Compound & Case & Theory & Remark & Result \\
\hline
Ir interstitial in a-TiB$_2$ & optimized from starting points in the largest free-volume pockets, avg. over sites & PBEsol on r2SCAN geometries & the same calculation in r2SCAN missed its lab check; a learned potential made the glass; the glass settled further at some sites; an estimate, as the glass settled further at some sites; some hops end in hardly any well; single hops understate the barrier to diffusion & solution energy at the easiest hop's saddle against bulk Ir 1.06 eV \\
amorphous In-Ga oxide (In:Ga = 1:5) & O atom (neighbours Ga at 1.86 Å (which has 5 O), Ga at 1.89 Å (3 O), In at 2.11 Å (5 O); 2.44 Å from the defect) at an O vacancy (charge 0; the missing O was bonded to 3 Ga; nearest metals Ga at 1.4 Å, Ga at 1.6 Å, Ga at 2.8 Å, Ga at 3.2 Å and Ga at 3.4 Å) & HSE06 ΔSCF on r2SCAN geometries & not checked against measurements; a learned potential made the glass & ΔE$_B$(O 1s) with respect to the pristine-film O average -0.15 eV \\
ferroelectric orthorhombic HfO$_2$ & C$_\text{O}$ center, 4-fold Hf-coordinated O site, mean distance 2.18 Å, total magnetic moment 0 μB for q = +6 and 1 μB for q = +5, metastable configuration for q = +5 & DD-r2SCAN & it has rearranged away from the named sites; one charge is never the lowest (negative U); an unsure charge correction; a lower structure may be missing; such barriers missed their lab check, and real ones can be far lower & Marcus activation energy for electron capture by the defect in charge state +6 0.22 eV; classical hole capture barrier at charge +5 from the configuration coordinate diagram 2.31 eV; Marcus-theory energy barrier to hole capture, initial charge +5 2.41 eV \\
hydroxylated hexagonal La2O3(0001), with 10.0 OH per nm² & surface O atom (bonded to H and 2 La, and to Zr of the adsorbate; 0.2 Å above the adsorbate-free surface's top heavy atom) beside the adsorbed product of the step O-Zr(NEtMe)3* + H2O → O-Zr(NEtMe)2(OH)* + HNEtMe (earlier: Zr(NEtMe)4 binds at O-H and loses NEtMe as HNEtMe), coverage 0.83 per nm² & r2SCAN+rVV10 & one of several forms of this termination; the surface is metastable, as it has a lower form; the product may have lower forms & bond distance R(O–H) 0.96 Å; smallest bonded O–La distance 2.62 Å; longest O–La bond length 2.70 Å; O(surface)-Zr(adsorbate) bond distance 2.19 Å \\
reaction MoHCp(CO)3* + O* → MoH(cyclo[CCHCHCHCH])(CO)3* + OH* on Mo(110) & - & harmonic transition-state theory on r2SCAN+rVV10//rev-vdW-DF2 & the same calculation in rev-vdW-DF2 missed its lab check on barriers; an adsorbate's ring lies on the surface, and has nearly left its metal; a much lower path may exist & log10 of the reverse reaction rate per site in s⁻¹ at unit coverages and 300 °C -5.4 \\
wurtzite Al0.67Sc0.33N with As on 8.33% of the anion sites & stress-free, one quasi-random Al32Sc16N44As4 cell, single domain & HSE06 hybrid DFT & not checked against measurements & stiffness coefficient C11 286 GPa; stiffness coefficient C12 138 GPa; stiffness coefficient C13 110 GPa; stiffness coefficient C33 250 GPa; stiffness coefficient C44 87 GPa \\
reaction Rh(MeCp)(chd)* → Rh(cyclo[CH2CHCHCHCHCH])(MeCp)* + H* on Rh(211) precovered with 1.7 (MeCp) per nm² & 1.78 nm² cell, chd: 1,3-cyclohexadiene & harmonic transition-state theory on rev-vdW-DF2 & this method missed its lab check on clean surfaces' barriers; an adsorbed state may be short-lived; the layer has a lower arrangement that the search missed; the barrier may be too high, as the path starts above the reactants' lowest state; the saddle has no imaginary mode on a rigid slab; DFT didn't follow the whole path; may be too fast, as any rise to the separated fragments isn't counted & 200 °C forward rate constant, log10(k/s⁻¹) 1.2; 300 °C forward rate constant, log10(k/s⁻¹) 3.1; 400 °C forward rate constant, log10(k/s⁻¹) 4.3 \\
reaction (CH$_3$)$_3$CNH$_2$* → CH$_3$C(CH$_2$)(CH$_3$)NH$_2$* + H* on Ru(0001) precovered with 1.3 DMPD per nm² & 1.59 nm² cell, dmpd: 2,4-dimethylpentadienyl & RPBE//rev-vdW-DF2 & the clean surface's cell may differ in width & ΔE$_a$,app (covered − clean), with gas-phase reference states 0.37 eV \\